At the HISS level, near-interface V_N, Si$_{3}$N$_{4}$ on the polar faces of GaN (amorphous Si$_{3}$N$_{4}$ on GaN(000$\bar{1}$) (N face), interface no. 2, 1.4 Å from the interface into the Si$_{3}$N$_{4}$, site with 3 Si nearest neighbours) (remark: one site in one model; not converged with the cell's size; the same calculation in HSE06 missed its lab check) shows a U_eff = E(q+1) + E(q−1) − 2E(q) at q = 0 of -1.07 eV. At the HISS level, an N vacancy near the interface of Al$_{0.25}$Ga$_{0.75}$N strained in-plane to the GaN(0001) lattice (6.1 Å into the Al$_{0.25}$Ga$_{0.75}$N from interface 1, the Ga-face (0001) of GaN against Al$_{0.25}$Ga$_{0.75}$N, site bonded to 1 Al + 3 Ga) (remark: one site in one model; the same calculation in HSE06 missed its lab check) shows a U_eff = E(q+1) + E(q−1) − 2E(q) at q = +2 of -0.05 eV, a U_eff = E(q+1) + E(q−1) − 2E(q) at q = +1 of 2.75 eV and a U_eff = E(q+1) + E(q−1) − 2E(q) at q = 0 of 0.18 eV. According to HISS, interstitial O in non-crystalline In-Ga oxide of metal ratio In:Ga = 2:1 (at a site where it rests at charge 0 as a peroxide ion, with O bonded to Ga at 2.14 Å, In at 2.24 Å, In at 2.44 Å, and O bonded to Ga at 2.05 Å, In at 2.23 Å, In at 2.40 Å, In at 2.63 Å) (remark: a learned potential made the glass; not checked against measurements, and a related check on crystals missed; a single hole may be bound too weakly; one site in one model) has a correlation energy U of -0.75 eV. According to DFT-r2SCAN, interstitial H near the interface of ZrO2/SiO2 on Si(001) (6.5 Å into the Si from interface 1, the upper (001) face of Si against SiO2, bonded to 2 Si at charge +1, bonded to 1 Si at charge -1) (remark: one site in one model; its depth differs with its charge; the same calculation in HSE06 missed its lab check) has a U_eff = E(q+1) + E(q−1) − 2E(q) at q = 0 of -0.08 eV. According to DFT-HSE06, interstitial O in non-crystalline In-Zn oxide of metal ratio In:Zn = 2:1 (at a site where it rests at charge 0 as a peroxide ion, with O bonded to In at 2.22 Å, In at 2.25 Å, and O bonded to In at 2.22 Å, In at 2.31 Å, Zn at 2.40 Å) (remark: a learned potential made the glass; not checked against measurements, and a related check on crystals missed; a single hole may be bound too weakly; one site in one model) has a correlation energy U of -0.82 eV. At the DFT-r2SCAN level, nitrogen incorporated in place of oxygen in an amorphous oxide of In, Ga and Zn in the atomic ratio 2:1:2 (oxygen position formerly bound to one gallium (1.90 Å) and three zinc atoms (2.05, 2.05, 2.05 Å)) (remark: a learned potential made the glass; not checked against measurements, and a related check on crystals missed; a single hole may be bound too weakly; one site in one model) shows a correlation energy U of -0.55 eV. According to HISS, oxygen interstitial in a-Ga$_{2}$O$_{3}$ (site optimized at q = 0 to a peroxide unit, with Ga neighbors 1.95 and 2.10 Å from one O and 1.93 and 2.01 Å from the other) (remark: a learned potential made the glass; not checked against measurements, and a related check on crystals missed; a single hole may be bound too weakly; one site in one model) has a correlation energy U of -0.15 eV. At the DFT-HSE06 level, an O vacancy near the (1$\bar{1}$00)-oriented 4H-SiC/SiO$_{2}$ interface (distance to interface 2 = 2.6 Å, in a-SiO$_{2}$, Si coordination number 2) (remark: one site in one model; this method missed its lab check) shows a U_eff = E(q+1) + E(q−1) − 2E(q) at q = +1 of -0.71 eV. At the HISS level, O-vacancy defect near the interface of an amorphous SiO$_{2}$ film on amorphous InGaZnO$_{4}$ (model #2) (distance to interface 2 = 5.5 Å, in a-InGaZnO$_{4}$, nearest neighbors 3 × Ga, 1 × In) (remark: one site in one model; not converged with the cell's size; a lower structure may be missing; the same calculation in HSE06 missed its lab check) shows a U_eff = E(q+1) + E(q−1) − 2E(q) at q = +1 of -0.88 eV. At the DFT-r2SCAN level, low-density a-InGaZnO$_{4}$ (5.53 g/cm³) with interstitial O (at a site where it rests at charge 0 as a peroxide ion, with O bonded to Zn at 2.06 Å, Ga at 2.23 Å, In at 2.43 Å, and O bonded to Zn at 2.03 Å, In at 2.19 Å) (remark: a learned potential made the glass; not checked against measurements, and a related check on crystals missed; a single hole may be bound too weakly; one site in one model) shows a correlation energy U of 0.02 eV. According to DFT-r2SCAN, an O vacancy near the o-Hf$_{0.5}$Zr$_{0.5}$O$_{2}$(100)/a-SiO$_{2}$ interface (distance to interface 2 = 2.1 Å, in a-SiO$_{2}$, Si coordination number 2) (remark: one site in one model; not converged with the cell's size; the same calculation in HSE06 missed its lab check) has a U_eff = E(q+1) + E(q−1) − 2E(q) at q = +1 of -1.51 eV. At the DD-PBE0 level, nitrogen incorporated in place of oxygen in an amorphous oxide of In, Ga and Zn in the atomic ratio 2:1:3 (O site, first shell in the undefected cell: 2 Zn at 1.94, 1.97 Å + 2 In at 2.12, 2.27 Å) (remark: a learned potential made the glass; not checked against measurements, and a related check on crystals missed; a single hole may be bound too weakly; one site in one model) shows a correlation energy U of -0.03 eV. According to DD-PBE0, an interstitial O$_{2}$ molecule in amorphous In-Ga-Zn oxide (In:Ga:Zn = 10:1:1) (at a site beside a void where it rests at charge 0 as a triplet O2 molecule, with O bonded to In at 2.61 Å, and O bonded to Zn at 2.40 Å) (remark: a learned potential made the glass; not checked against measurements, and a related check on crystals missed; one site in one model) has a correlation energy U of 0.14 eV. According to HISS, an N vacancy near the interface of SiO$_{2}$ on Si$_{3}$N$_{4}$ (distance to interface 2 = 2.4 Å, in a-Si$_{3}$N$_{4}$, Si coordination number 3) (remark: one site in one model; the same calculation in HSE06 missed its lab check) has a U_eff = E(q+1) + E(q−1) − 2E(q) at q = 0 of 0.34 eV. At the DFT-HSE06 level, the N-for-O substitution in amorphous In-Ga oxide with 1 In to every 1 Ga (substitution at O sites coordinated to 2 In and 1 Ga, mean of 3 sites) (remark: a learned potential made the glass; not checked against measurements, and a related check on crystals missed; a single hole may be bound too weakly) shows a correlation energy U of 0.47 eV. According to HSE06 (relaxed in HSE06), interstitial O in amorphous Ga-Zn oxide (Ga:Zn = 1:5) (mean over sites) (remark: a learned potential made the glass; not checked against measurements, and a related check on crystals missed) has a correlation energy U of -0.72 eV. According to HSE06 (relaxed in HSE06), interstitial O in amorphous In-Zn oxide (In:Zn = 1:3) (at a site where it rests at charge 0 as a peroxide ion, with O bonded to Zn at 1.99 Å, In at 2.20 Å, In at 2.52 Å, and O bonded to Zn at 1.95 Å, In at 2.14 Å) (remark: a learned potential made the glass; not checked against measurements, and a related check on crystals missed; one site in one model) has a correlation energy U of -0.50 eV. According to DFT-HSE06, an O vacancy near the monoclinic-HfO$_{2}$(001)/amorphous-SiO$_{2}$ interface (distance to interface 2 = 3.5 Å, in a-SiO$_{2}$, Si coordination number 2) (remark: one site in one model; includes a wider rearrangement of the stack; this method missed its lab check) has a U_eff = E(q+1) + E(q−1) − 2E(q) at q = +1 of -1.82 eV. At the HISS level, an As dangling bond (backed by two Ga) near the interface of Al2O3 on As-terminated GaAs(001) (0.7 Å into the GaAs from interface 1, the upper As-terminated (001) face of GaAs against Al2O3) (remark: one site in one model; the same calculation in HSE06 failed its lab check on Si and SiC) shows a U_eff = E(q+1) + E(q−1) − 2E(q) at q = 0 of -0.36 eV. According to HISS, an O vacancy near the (0001)-oriented 4H-SiC/Al$_{2}$O$_{3}$ interface (3.1 Å from the C-face 4H-SiC (000$\bar{1}$) interface (interface 2) into the amorphous Al$_{2}$O$_{3}$, bonded to 3 Al) (remark: one site in one model; a nearby site is lower; a lower state of another sort isn't counted; a lower structure may be missing; the same calculation in HSE06 missed its lab check) has a U_eff = E(q+1) + E(q−1) − 2E(q) at q = +1 of 0.62 eV. According to TASK, the •Ga≡N3 defect near the SiO$_{2}$/GaN(1$\bar{1}$00) interface (d$_{int}$ = 0.7 Å (in GaN, from interface #2)) (remark: one site in one model; the same calculation in HSE06 failed its lab check on Si and SiC) has a U_eff = E(q+1) + E(q−1) − 2E(q) at q = 0 of 1.19 eV. At the DD-PBE0 level, N on O's site in amorphous In-Ga-Zn oxide (In:Ga:Zn = 1:4:1) (at an O site originally bonded to Ga at 1.81 Å, Ga at 1.91 Å, In at 2.12 Å) (remark: a learned potential made the glass; not checked against measurements, and a related check on crystals missed; a single hole may be bound too weakly; one site in one model) shows a correlation energy U of -0.20 eV. According to HSE06 (relaxed in HSE06), N on O's site in amorphous Ga-Zn oxide (Ga:Zn = 1:1) (at an O site originally bonded to Ga at 1.91 Å, Zn at 1.98 Å, Zn at 2.00 Å, Zn at 2.02 Å) (remark: a learned potential made the glass; not checked against measurements, and a related check on crystals missed; one site in one model) has a correlation energy U of -0.35 eV. At the DFT-HSE06 level, an O vacancy near the interface of Hf0.5Zr0.5O2/SiO2 on Si(001) (0.9 Å into the amorphous Hf0.5Zr0.5O2 from interface 3, the second interface of SiO2 with Hf0.5Zr0.5O2, at a site bonded to 1 Si + 2 Zr) (remark: one site in one model; this method missed its lab check) shows a U_eff = E(q+1) + E(q−1) − 2E(q) at q = 0 of 1.63 eV. At the DFT-HSE06 level, a silicon vacancy near the interface between SiO$_{2}$ and Si(001) in model 3 (Si side of interface 2, 8.8 Å in, site bound to 4 Si) (remark: one site in one model; a nearby site is lower; a lower state of another sort isn't counted; the defect moves or rebonds away from this site; the carrier is trapped on other atoms nearby; this method missed its lab check) shows a U_eff = E(q+1) + E(q−1) − 2E(q) at q = -1 of 0.33 eV. At the DFT-r2SCAN level, self-trapped holes (peroxide, charge state +2) in amorphous In-Ga-O (In:Ga = 1:5) (on atoms within a few Å of an O site at the top of the valence band, originally bonded to Ga at 1.77 Å, Ga at 1.79 Å) (remark: a learned potential made the glass; not checked against measurements, and a related check on crystals missed; a single hole may be bound too weakly; one site in one model; the holes would rather be in the valence band) shows a correlation energy U of 0.30 eV. According to DFT-HSE06, an N dangling bond (backed by two Si and one Ga) near the interface of Si3N4 on the polar faces of Al0.25Ga0.75N (1.1 Å into the amorphous Si3N4 from interface 1, the metal face, (0001), of Al0.25Ga0.75N against Si3N4) (remark: one site in one model; this method missed its lab check) has a U_eff = E(q+1) + E(q−1) − 2E(q) at q = 0 of 0.23 eV. According to HISS, an interstitial O$_{2}$ molecule in a-GaZnO with Ga:Zn = 5:1 (adjacent to a void, where the charge 0 state is a triplet O$_{2}$ molecule with no metal bound to either O) (remark: a learned potential made the glass; not checked against measurements, and a related check on crystals missed; one site in one model) has a correlation energy U of 0.50 eV. According to HSE06 (relaxed in HSE06), amorphous indium gallium zinc oxide (In:Ga:Zn = 1:3:6 in atomic ratio) with interstitial oxygen (at a site where it rests at charge 0 as a peroxide ion, with O bonded to Ga at 1.92 Å, Zn at 2.13 Å, Zn at 2.19 Å, and O bonded to Zn at 2.08 Å, Ga at 2.08 Å) (remark: a learned potential made the glass; not checked against measurements, and a related check on crystals missed; one site in one model; includes a lasting rearrangement of the glass; a lower form of another sort isn't counted) has a correlation energy U of -0.97 eV. According to HISS, interstitial hydrogen near the interface of a HfO$_{2}$/SiO$_{2}$ stack on Si$_{0.75}$Ge$_{0.25}$(001) strained to the Si lattice (bottom (001) Si$_{0.75}$Ge$_{0.25}$/SiO$_{2}$ interface #4, site 0.4 Å into Si$_{0.75}$Ge$_{0.25}$, 2-fold coordinated to Si at q = +1, 1-fold to Si at q = -1) (remark: one site in one model; its depth differs with its charge; the same calculation in HSE06 missed its lab check) has a U_eff = E(q+1) + E(q−1) − 2E(q) at q = 0 of -1.53 eV. At the HSE06 (relaxed in HSE06) level, interstitial O in non-crystalline In-Ga oxide of metal ratio In:Ga = 1:2 (at a site where it rests at charge 0 as a peroxide ion, with O bonded to Ga at 2.01 Å, Ga at 2.10 Å, In at 2.45 Å, and O bonded to Ga at 1.94 Å, In at 2.33 Å) (remark: a learned potential made the glass; not checked against measurements, and a related check on crystals missed; one site in one model) shows a correlation energy U of -1.02 eV. At the DFT-HSE06 level, O vacancy in the vicinity of the a-InGa$_{3}$Zn$_{2}$O$_{8}$/a-Al$_{2}$O$_{3}$ interface (mixed Al/Ga/In coordination (2/1/1), 0.4 Å inside a-Al$_{2}$O$_{3}$ from interface 2) (remark: one site in one model; a nearby site is lower; a lower state of another sort isn't counted; includes a wider rearrangement of the stack; not converged with the cell's size; a lower structure may be missing; this method missed its lab check) shows a U_eff = E(q+1) + E(q−1) − 2E(q) at q = +1 of -1.78 eV.